{"formula": "Y-Ru-Ni compound Y2RuNi", "sg": "P4/mmm", "xc": "PBEsol", "resistivity–mean free path product in the basal plane [10⁻¹⁶ Ω m²]": 33.30, "ρλ product along [001] [10⁻¹⁶ Ω m²]": 12.93, "ν_VRH": 0.308, "longitudinal wave velocity of the polycrystalline aggregate [km s⁻¹]": 4.783, "isotropic aggregate V_S [km s⁻¹]": 2.521, "elastic Debye temperature θ_D [K]": 315.9}
{"formula": "calcium lanthanum aluminum nitride (Ca2LaAlN)", "sg": "P4/mmm", "xc": "PBEsol", "resistivity–mean free path product in the basal plane [10⁻¹⁶ Ω m²]": 17.65, "ρλ product along [001] [10⁻¹⁶ Ω m²]": 17.58, "ν_VRH": 0.240, "longitudinal wave velocity of the polycrystalline aggregate [km s⁻¹]": 5.437, "isotropic aggregate V_S [km s⁻¹]": 3.181, "elastic Debye temperature θ_D [K]": 366.0}
{"formula": "vanadium ruthenium silicide (VRuSi)", "sg": "I4mm", "xc": "r2SCAN", "resistivity–mean free path product in the basal plane [10⁻¹⁶ Ω m²]": 13.54, "ρλ product along [001] [10⁻¹⁶ Ω m²]": 7.988}
{"formula": "Mg-Zr-In compound Mg2ZrIn", "sg": "P4/mmm", "xc": "r2SCAN", "resistivity–mean free path product in the basal plane [10⁻¹⁶ Ω m²]": 18.84, "ρλ product along [001] [10⁻¹⁶ Ω m²]": 17.44}
{"formula": "Sc-Pt compound ScPt2", "sg": "I4/mmm", "xc": "PBEsol", "resistivity–mean free path product in the basal plane [10⁻¹⁶ Ω m²]": 16.10, "ρλ product along [001] [10⁻¹⁶ Ω m²]": 7.996}
{"formula": "HfPt2Au", "sg": "P4/mmm", "case": "on the lattice of HfPt2Ni", "xc": "PBEsol", "resistivity–mean free path product in the basal plane [10⁻¹⁶ Ω m²]": 14.12, "ρλ product along [001] [10⁻¹⁶ Ω m²]": 8.109}
{"formula": "zinc tantalum nitride (ZnTaN2)", "sg": "P4/mmm", "xc": "r2SCAN", "resistivity–mean free path product in the basal plane [10⁻¹⁶ Ω m²]": 10.73, "ρλ product along [001] [10⁻¹⁶ Ω m²]": 13.16}
{"formula": "Zr-Au-Cu compound Zr2AuCu", "sg": "P4/mmm", "xc": "PBEsol", "resistivity–mean free path product in the basal plane [10⁻¹⁶ Ω m²]": 11.69, "ρλ product along [001] [10⁻¹⁶ Ω m²]": 8.363, "ν_VRH": 0.434}
{"formula": "La-Pt-Al compound LaPt2Al", "sg": "R-3m", "xc": "r2SCAN", "resistivity–mean free path product in the basal plane [10⁻¹⁶ Ω m²]": 10.59, "ρλ product along [001] [10⁻¹⁶ Ω m²]": 14.81}
{"formula": "Hf-Ag-Pt-Zn compound HfAgPtZn", "sg": "I-4m2", "case": "on the lattice of HfRhPtZn", "xc": "r2SCAN", "resistivity–mean free path product in the basal plane [10⁻¹⁶ Ω m²]": 11.90, "ρλ product along [001] [10⁻¹⁶ Ω m²]": 22.54}
{"formula": "ScZnAg2", "sg": "P4mm", "xc": "r2SCAN", "resistivity–mean free path product in the basal plane [10⁻¹⁶ Ω m²]": 11.87, "ρλ product along [001] [10⁻¹⁶ Ω m²]": 11.86}
{"formula": "Zr-Rh-Cu compound ZrRh2Cu", "sg": "P4/mmm", "xc": "r2SCAN", "resistivity–mean free path product in the basal plane [10⁻¹⁶ Ω m²]": 10.01, "ρλ product along [001] [10⁻¹⁶ Ω m²]": 17.61}